Computed values

Calculations on Si: silicon with 3 B added and 4 Si removed, in charge state −1, structure b9e1fb with r²SCAN yield a net change in energy since the start of -1.09 eV.